{"compound": "SrMnNiGe2", "space_group": "I-4m2", "method": "HSE06", "net magnetization [Bohr magnetons per atom]": 0.7}
{"compound": "cubic YKFr2Br6", "space_group": "No. 225", "system": "K_Fr (q = 0), 40-atom supercell", "method": "DD-r²SCANH", "computed maximum bandgap in the neighbourhood of the Fermi energy [eV]": 6.861, "computed occupied-unoccupied gap [eV]": 6.861}
{"compound": "orthorhombic FeZr3(100) surface", "space_group": "No. 63", "system": "8.1-Å-thick slab", "method": "HSEsol", "maximum local spin moment [μ_B]": 2.817}
{"compound": "orthorhombic HfCu2BaSe4(001) surface", "space_group": "No. 23", "system": "12.7-Å-thick slab", "method": "r2SCAN", "ionization potential (IP) [eV]": 5.3}
{"compound": "PdSe6I2", "space_group": "P-1", "system": "sheet, 4 layers", "method": "HSE06+D3", "computed electronic band gap [eV]": 1.8}
{"compound": "AlBiO3", "system": "(001)-oriented slab, ~10 Å thick, indexed on the ordered crystal's axes, outermost Bi replaced by La", "method": "HISS+SOC", "computed electronic band gap [eV]": 4.4}
{"compound": "CaBe2Ge2-type Pd2SrSb2(100) surface", "system": "11.6-Å-thick slab", "method": "PET-MAD-S 1.6 (machine-learned potential)", "γ_surf [J m-2]": 0.7}
{"compound": "tetragonal InAg6Sb", "space_group": "No. 139", "method": "HSE06", "formation enthalpy [eV per atom]": 0.0}
{"compound": "rhombohedral Hf4MgSe8", "space_group": "No. 166", "system": "W_Hf (site 1 of 2), sublattice concentration 1/8", "method": "optPBE-vdW", "remark": "doubtful: it includes the strain energy of another functional's geometry", "ΔE_sub [eV]": 3.5}
{"compound": "In2TeS", "space_group": "Pmn21", "method": "HSE06", "remark": "doubtful: it includes the strain energy of another functional's geometry", "formation enthalpy [eV per atom]": -0.4}
{"compound": "tetragonal Hg3BeS4(100) surface", "space_group": "No. 121", "system": "14.0-Å-thick slab", "method": "r²SCAN+D3(BJ)", "γ_surf [J m-2]": 0.7}
{"compound": "monoclinic Ga2Si2O7", "space_group": "No. 12", "method": "PBEsol", "formation enthalpy [eV per atom]": -2.4}
{"compound": "monoclinic Au3AgCa2Ge2S8", "space_group": "No. 3", "method": "PBEsol", "electron effective mass m* [mₑ]": 0.32}
{"compound": "tetragonal InAgMg2Ba", "space_group": "No. 107", "system": "O_i (q = 0), relative to the pure elements, supercell of 45 atoms", "method": "r2SCAN", "defect formation enthalpy ΔHf [eV]": -3.7}
{"compound": "trigonal MoNbSeTe3", "space_group": "No. 156", "system": "Sb_Nb, sublattice concentration 1/4", "method": "r2SCAN", "density of states within about 0.4 eV of the Fermi energy [states/eV per atom]": 0.315, "net magnetic moment of the simulation cell (spin only) [μ_B]": 0.000, "maximum local spin moment [μ_B]": 0.000}
{"compound": "orthorhombic Zr5C4N", "space_group": "No. 71", "method": "PET-OMat-S (machine-learned potential)", "remark": "without LO-TO splitting", "top zone-centre optical mode [cm⁻¹]": 595}
{"compound": "rhombohedral ZnCd4Se2Te3(11-20) surface", "space_group": "No. 160", "system": "4.4-Å-thick slab", "method": "PET-OMat-S+D3(BJ) (machine-learned potential)", "γ_surf [J m-2]": 0.3}
{"compound": "orthorhombic TiSnS2Te2", "space_group": "No. 44", "method": "r2SCAN", "atomic volume [Å3/atom]": 28}
{"compound": "monoclinic MoTaSe4", "space_group": "No. 6", "system": "free-standing 2D crystal, number of layers: 3", "method": "rVV10", "density of states within about 0.2 eV of the Fermi energy [states/eV per atom]": 0.602}
{"compound": "Ruddlesden-Popper Mn2Sr3O7", "system": "Vac_O (q = 0) (site 2 of 3), 48-atom supercell", "method": "PBEsol", "remark": "not the ground state", "computed occupied-unoccupied gap [eV]": 0.000}
{"compound": "monoclinic Ga3In2P2Sb3", "space_group": "No. 8", "method": "PBEsol", "Debye characteristic temperature from elastic data [K]": 266.3}
{"compound": "Pd3In", "space_group": "P63/mmc", "system": "(0001) surface, 6.8 Å film", "method": "MS-PBEl", "remark": "doubtful: it includes the strain energy of another functional's geometry", "γ_surf [J m-2]": 1.2}
{"compound": "rhombohedral Cu2Pt3", "space_group": "No. 166", "method": "HSE06", "remark": "doubtful: it includes the strain energy of another functional's geometry", "formation enthalpy [eV per atom]": -0.2}
{"compound": "tetragonal InSb2O4Br", "space_group": "No. 123", "system": "H_i (q = 0), 32-atom supercell", "method": "HSE06", "computed maximum bandgap in the neighbourhood of the Fermi energy [eV]": 1.786, "computed occupied-unoccupied gap [eV]": 0.000}